Simulation summary

Ba2CdBi2 (Cmc2_1, no. 36) was studied in PBEsol, where its polycrystalline shear modulus in the Voigt-Reuss-Hill approximation equals 15.12 GPa, its VRH-averaged elastic modulus E equals 38.67 GPa, its Poisson's ratio (Voigt–Reuss–Hill average) equals 0.278, its polycrystalline longitudinal elastic wave velocity vl equals 2.660 km/s, its transverse sound velocity vt of the polycrystalline aggregate equals 1.474 km/s and its Debye temperature (elastic) equals 144.9 K.
CaAsP (Pm, no. 6) was studied in PBEsol (remark: doubtful: the cells may differ in a second way, such as a distortion that only some of them made, so their differences needn't come from the stated change), where its polycrystalline shear modulus in the Voigt-Reuss-Hill approximation equals 26.32 GPa, its VRH-averaged elastic modulus E equals 67.54 GPa and its ΔE_mix vs. P21/m CaAs2 and P21/m CaP2 equals 24.57 meV/atom.
Within PBEsol, La4Y2C3Se3 (C2/m, no. 12) is found to have a polycrystalline shear modulus in the Voigt-Reuss-Hill approximation of 50.64 GPa, a VRH-averaged elastic modulus E of 127.5 GPa, a Γ-point frequency of the computational cell's topmost phonon branch of 393.7 cm^-1, a Poisson's ratio (Voigt–Reuss–Hill average) of 0.259, a polycrystalline longitudinal elastic wave velocity vl of 5.007 km/s and a transverse sound velocity vt of the polycrystalline aggregate of 2.855 km/s.
ScGa3Al3N7 (R3m, no. 160) was studied in PBEsol, where its polycrystalline shear modulus in the Voigt-Reuss-Hill approximation equals 164.3 GPa, its VRH-averaged elastic modulus E equals 401.4 GPa, its stiffness matrix element C11 equals 504.7 GPa and its stiffness matrix element C12 equals 129.2 GPa.
Mg3HgO2S2 (C2) was studied in MACE-MPA-0+D3(BJ) (machine-learned potential), where its polycrystalline shear modulus in the Voigt-Reuss-Hill approximation equals 22.16 GPa, its VRH-averaged elastic modulus E equals 60.76 GPa, its Γ-point frequency of the computational cell's topmost phonon branch equals 506.4 cm^-1, its ΔE_mix vs. I-42d Hg2OS and I-42d Mg2OS equals -26.65 meV/atom, its Poisson's ratio (Voigt–Reuss–Hill average) equals 0.371 and its polycrystalline longitudinal elastic wave velocity vl equals 4.968 km/s.
Ge2SnSi2C3 (P1, no. 1) was studied in PET-MAD-S 1.6 (machine-learned potential), where its polycrystalline shear modulus in the Voigt-Reuss-Hill approximation equals 85.03 GPa, its VRH-averaged elastic modulus E equals 211.5 GPa, its Γ-point frequency of the computational cell's topmost phonon branch equals 840.4 cm^-1, its ΔE_mix vs. Pm Ge2Si3C3 and Pm Ge2Sn3C3 equals 40.69 meV/atom, its Poisson's ratio (Voigt–Reuss–Hill average) equals 0.244 and its polycrystalline longitudinal elastic wave velocity vl equals 6.982 km/s.
Within MACE-MPA-0 (machine-learned potential), Sc2MoO6 (P4_2/mnm, no. 136) is found to have a polycrystalline shear modulus in the Voigt-Reuss-Hill approximation of 76.20 GPa, a VRH-averaged elastic modulus E of 200.6 GPa, a stiffness matrix element C11 of 224.6 GPa, a stiffness matrix element C12 of 159.4 GPa, a stiffness matrix element C13 of 129.1 GPa and a stiffness matrix element C33 of 380.8 GPa.
AlSnTe (C2/m, no. 12) was studied in rVV10, where its polycrystalline shear modulus in the Voigt-Reuss-Hill approximation equals 13.44 GPa, its VRH-averaged elastic modulus E equals 34.65 GPa and its Poisson's ratio (Voigt–Reuss–Hill average) equals 0.289.
WIr8 (I4/mmm, no. 139) was studied in PET-MAD-S 1.6 (machine-learned potential), where its polycrystalline shear modulus in the Voigt-Reuss-Hill approximation equals 188.5 GPa, its VRH-averaged elastic modulus E equals 460.8 GPa, its stiffness matrix element C11 equals 534.7 GPa, its stiffness matrix element C12 equals 114.6 GPa, its stiffness matrix element C13 equals 177.6 GPa and its stiffness matrix element C33 equals 481.2 GPa.
Within PET-OMat-S (machine-learned potential), CdHg2STe2 (Cmc21) is found to have a polycrystalline shear modulus in the Voigt-Reuss-Hill approximation of 13.27 GPa, a VRH-averaged elastic modulus E of 35.63 GPa, a Poisson's ratio (Voigt–Reuss–Hill average) of 0.343, a polycrystalline longitudinal elastic wave velocity vl of 2.872 km/s, a transverse sound velocity vt of the polycrystalline aggregate of 1.406 km/s and a Debye temperature (elastic) of 146.5 K.
Ba3Mo2O9 (R-3c, no. 167) was studied in PET-OMAD-S (machine-learned potential), where its polycrystalline shear modulus in the Voigt-Reuss-Hill approximation equals 28.62 GPa, its VRH-averaged elastic modulus E equals 76.14 GPa, its stiffness matrix element C11 equals 149.5 GPa, its stiffness matrix element C12 equals 62.48 GPa, its stiffness matrix element C13 equals 32.99 GPa and its stiffness matrix element C33 equals 125.5 GPa.
Within PET-OMat-S (machine-learned potential), Mn4FeRh7Si4 (P-43m, no. 215) is found to have a polycrystalline shear modulus in the Voigt-Reuss-Hill approximation of 60.87 GPa, a VRH-averaged elastic modulus E of 166.5 GPa, a Γ-point frequency of the computational cell's topmost phonon branch of 330.2 cm^-1, a Poisson's ratio (Voigt–Reuss–Hill average) of 0.367, a polycrystalline longitudinal elastic wave velocity vl of 5.747 km/s and a transverse sound velocity vt of the polycrystalline aggregate of 2.630 km/s.
stannite CuZn2InS4 (I-42m, no. 121) was studied in PBEsol, where its polycrystalline shear modulus in the Voigt-Reuss-Hill approximation equals 30.46 GPa, its VRH-averaged elastic modulus E equals 80.86 GPa, its stiffness matrix element C11 equals 101.9 GPa, its stiffness matrix element C12 equals 65.28 GPa, its stiffness matrix element C13 equals 66.12 GPa and its stiffness matrix element C33 equals 102.7 GPa.
rock-salt potassium hydride was studied in r²SCAN+D3(BJ), where its polycrystalline shear modulus in the Voigt-Reuss-Hill approximation equals 11.74 GPa, its VRH-averaged elastic modulus E equals 28.15 GPa, its stiffness matrix element C11 equals 36.05 GPa, its stiffness matrix element C12 equals 5.33 GPa, its stiffness matrix element C44 equals 9.80 GPa and its Poisson's ratio (Voigt–Reuss–Hill average) equals 0.199.
SrCaNH (Imma) was studied in PET-OMAD-S (machine-learned potential), where its polycrystalline shear modulus in the Voigt-Reuss-Hill approximation equals 51.56 GPa, its VRH-averaged elastic modulus E equals 117.8 GPa, its Γ-point frequency of the computational cell's topmost phonon branch equals 853.5 cm^-1, its ΔE_mix vs. Fd-3m Sr2NH and Fd-3m Ca2NH equals 18.96 meV/atom, its Poisson's ratio (Voigt–Reuss–Hill average) equals 0.142 and its polycrystalline longitudinal elastic wave velocity vl equals 6.027 km/s.
Within PET-OMAD-S+D3(BJ) (machine-learned potential), BaSr2V2O8 (R3m, no. 160) is found to have a polycrystalline shear modulus in the Voigt-Reuss-Hill approximation of 30.68 GPa, a VRH-averaged elastic modulus E of 82.61 GPa, a Γ-point frequency of the computational cell's topmost phonon branch of 904.5 cm^-1, a Poisson's ratio (Voigt–Reuss–Hill average) of 0.346, a polycrystalline longitudinal elastic wave velocity vl of 5.152 km/s and a transverse sound velocity vt of the polycrystalline aggregate of 2.498 km/s.
Al4Te3SSe2 (Cm, no. 8) was studied in PET-MAD-S 1.6 (machine-learned potential), where its polycrystalline shear modulus in the Voigt-Reuss-Hill approximation equals 9.91 GPa, its VRH-averaged elastic modulus E equals 25.87 GPa, its Γ-point frequency of the computational cell's topmost phonon branch equals 449.1 cm^-1, its ΔE_mix vs. I41md Al2S2Se and I41md Al2Te2Se equals 10.98 meV/atom, its Poisson's ratio (Voigt–Reuss–Hill average) equals 0.305 and its polycrystalline longitudinal elastic wave velocity vl equals 3.154 km/s.
Hf3RhCo2 (P4/mmm) was studied in SevenNet-l3i5 (machine-learned potential), where its polycrystalline shear modulus in the Voigt-Reuss-Hill approximation equals 14.92 GPa, its VRH-averaged elastic modulus E equals 43.47 GPa, its stiffness matrix element C11 equals 192.2 GPa, its stiffness matrix element C12 equals 150.1 GPa, its stiffness matrix element C13 equals 152.5 GPa and its stiffness matrix element C33 equals 215.1 GPa.
Mg2MoWSe8 (P2, no. 3) was studied in PET-OMAD-S (machine-learned potential), where its polycrystalline shear modulus in the Voigt-Reuss-Hill approximation equals 16.55 GPa, its VRH-averaged elastic modulus E equals 44.97 GPa, its Γ-point frequency of the computational cell's topmost phonon branch equals 265.8 cm^-1, its ΔE_mix vs. P2/c MgMoSe4 and P2/c MgWSe4 equals 0.109 meV/atom, its Poisson's ratio (Voigt–Reuss–Hill average) equals 0.358 and its polycrystalline longitudinal elastic wave velocity vl equals 3.601 km/s.
Mo2SSe2Te (C2/m) was studied in PET-MAD-S 1.6+D3(BJ) (machine-learned potential), where its polycrystalline shear modulus in the Voigt-Reuss-Hill approximation equals 27.05 GPa, its VRH-averaged elastic modulus E equals 65.75 GPa and its Poisson's ratio (Voigt–Reuss–Hill average) equals 0.216.
AlB2AsPSb (Cm, no. 8) was studied in HSE06, where its polycrystalline shear modulus in the Voigt-Reuss-Hill approximation equals 78.14 GPa, its VRH-averaged elastic modulus E equals 187.9 GPa, its ΔE_mix vs. P3m1 AlB2P2Sb and P3m1 AlB2As2Sb equals 1.108 meV/atom, its Poisson's ratio (Voigt–Reuss–Hill average) equals 0.203, its empirically estimated Vickers hardness equals 11.80 GPa and its polycrystalline longitudinal elastic wave velocity vl equals 6.897 km/s.
Within PET-OMat-S (machine-learned potential), Y6Bi3TeSe2 (C2/m, no. 12) is found to have a polycrystalline shear modulus in the Voigt-Reuss-Hill approximation of 30.01 GPa, a VRH-averaged elastic modulus E of 76.93 GPa, a Poisson's ratio (Voigt–Reuss–Hill average) of 0.282, a polycrystalline longitudinal elastic wave velocity vl of 3.767 km/s, a transverse sound velocity vt of the polycrystalline aggregate of 2.076 km/s and a Debye temperature (elastic) of 224.9 K.
Mn2ReCdGe2 (Cccm, no. 66) was studied in MACE-MPA-0 (machine-learned potential), where its polycrystalline shear modulus in the Voigt-Reuss-Hill approximation equals 55.53 GPa, its VRH-averaged elastic modulus E equals 139.9 GPa, its Γ-point frequency of the computational cell's topmost phonon branch equals 227.2 cm^-1, its ΔE_mix vs. P6/mmm Mn3CdGe2 and P6/mmm Re3CdGe2 equals -28.25 meV/atom, its Poisson's ratio (Voigt–Reuss–Hill average) equals 0.260 and its polycrystalline longitudinal elastic wave velocity vl equals 4.402 km/s.
Ti3Mo2 (R-3m, no. 166) was studied in MACE-MPA-0 (machine-learned potential), where its polycrystalline shear modulus in the Voigt-Reuss-Hill approximation equals 50.79 GPa, its VRH-averaged elastic modulus E equals 136.7 GPa, its stiffness matrix element C11 equals 221.4 GPa, its stiffness matrix element C12 equals 112.7 GPa, its stiffness matrix element C13 equals 109.5 GPa and its stiffness matrix element C33 equals 222.4 GPa.
MnFeAl4 (P4/mmm, no. 123) was studied in SevenNet-l3i5 (machine-learned potential), where its polycrystalline shear modulus in the Voigt-Reuss-Hill approximation equals 54.11 GPa, its VRH-averaged elastic modulus E equals 144.2 GPa, its stiffness matrix element C11 equals 174.4 GPa, its stiffness matrix element C12 equals 147.2 GPa, its stiffness matrix element C13 equals 114.0 GPa and its stiffness matrix element C33 equals 195.0 GPa.
Rb2In2As2O (C2/m, no. 12) was studied in MACE-MPA-0 (machine-learned potential), where its polycrystalline shear modulus in the Voigt-Reuss-Hill approximation equals 13.51 GPa, its VRH-averaged elastic modulus E equals 34.43 GPa, its Γ-point frequency of the computational cell's topmost phonon branch equals 518.8 cm^-1, its Poisson's ratio (Voigt–Reuss–Hill average) equals 0.275, its polycrystalline longitudinal elastic wave velocity vl equals 3.016 km/s and its transverse sound velocity vt of the polycrystalline aggregate equals 1.682 km/s.
Within MACE-MPA-0 (machine-learned potential), Cs4SnPb3Br12 (I4/m, no. 87) is found to have a polycrystalline shear modulus in the Voigt-Reuss-Hill approximation of 7.27 GPa, a VRH-averaged elastic modulus E of 19.10 GPa, a Γ-point frequency of the computational cell's topmost phonon branch of 163.1 cm^-1, a ΔE_mix vs. P4/mbm CsPbBr3 and P4/mbm CsSnBr3 of 1.687 meV/atom, a Poisson's ratio (Voigt–Reuss–Hill average) of 0.313 and a polycrystalline longitudinal elastic wave velocity vl of 2.457 km/s.
ScAg2Zn (P4mm) was studied in PET-OMAD-S (machine-learned potential), where its polycrystalline shear modulus in the Voigt-Reuss-Hill approximation equals 30.99 GPa, its VRH-averaged elastic modulus E equals 83.69 GPa, its stiffness matrix element C11 equals 104.8 GPa, its stiffness matrix element C12 equals 89.70 GPa, its stiffness matrix element C13 equals 83.29 GPa and its stiffness matrix element C33 equals 118.3 GPa.
Within MACE-MPA-0 (machine-learned potential), NiPd5Si3 (Amm2) is found to have a polycrystalline shear modulus in the Voigt-Reuss-Hill approximation of 39.59 GPa, a VRH-averaged elastic modulus E of 110.0 GPa, a Γ-point frequency of the computational cell's topmost phonon branch of 378.5 cm^-1, a Poisson's ratio (Voigt–Reuss–Hill average) of 0.389, a polycrystalline longitudinal elastic wave velocity vl of 4.957 km/s and a transverse sound velocity vt of the polycrystalline aggregate of 2.111 km/s.
Within PET-MAD-S 1.6 (machine-learned potential), Zn3STeSe (Cc, no. 9) is found to have a polycrystalline shear modulus in the Voigt-Reuss-Hill approximation of 28.82 GPa, a VRH-averaged elastic modulus E of 74.33 GPa, a Γ-point frequency of the computational cell's topmost phonon branch of 292.5 cm^-1, a ΔE_mix vs. Cc Zn3SSe2 and Cc Zn3STe2 of 8.708 meV/atom, a Poisson's ratio (Voigt–Reuss–Hill average) of 0.290 and a polycrystalline longitudinal elastic wave velocity vl of 4.349 km/s.
Within SevenNet-0 (machine-learned potential), HfAgZn (P4/nmm, no. 129) (remark: doubtful: it relaxed to a cell whose proportions differ from the given one's by over 8%) is found to have a polycrystalline shear modulus in the Voigt-Reuss-Hill approximation of 16.03 GPa, a VRH-averaged elastic modulus E of 45.59 GPa, a stiffness matrix element C11 of 105.5 GPa, a stiffness matrix element C12 of 92.33 GPa, a stiffness matrix element C13 of 93.88 GPa and a stiffness matrix element C33 of 109.2 GPa.
Within PET-OMat-S+D3(BJ) (machine-learned potential), Hf4Te3SH4Br4 (R3m, no. 160) is found to have a polycrystalline shear modulus in the Voigt-Reuss-Hill approximation of 26.26 GPa, a VRH-averaged elastic modulus E of 65.74 GPa, a stiffness matrix element C11 of 146.6 GPa, a stiffness matrix element C12 of 35.85 GPa, a stiffness matrix element C13 of 9.93 GPa and a stiffness matrix element C33 of 51.82 GPa.